{"formula": "ruthenia (RuO2)", "sg": "P42/mnm, #136", "case": "dilute Al solute", "xc": "DFT-r2SCAN", "remark": "it replaces Ru", "heat of solution at saturation [eV]": 0.71, "change of volume [Å³ per solute atom]": -4.4}
{"formula": "Pt2ZrGa", "sg": "Cmcm, #63", "case": "dilute Si solute", "xc": "DFT-r2SCAN", "remark": "it replaces Ga", "heat of solution at saturation [eV]": 0.04, "change of volume [Å³ per solute atom]": -2.2}
{"formula": "BaIr2Si2", "sg": "P21/c, #14", "case": "dilute Mn solute", "xc": "DFT-r2SCAN", "remark": "it replaces Si", "heat of solution at saturation [eV]": 0.68, "change of volume [Å³ per solute atom]": 6.5, "solute moment [μB]": 3.6}
{"formula": "CrB-type tantalum monoboride", "case": "dilute Zn solute", "xc": "DFT-r2SCAN", "remark": "it replaces B", "heat of solution at saturation [eV]": 1.58, "change of volume [Å³ per solute atom]": 8.8}